Pt3S3TeSe2, sheet
functional: LDA+SOC
remark: doubtful: it includes the strain energy of another functional's geometry
alloy formation energy referenced to the corresponding PtSSe and PtSTe sheets: -1.381 meV atom⁻¹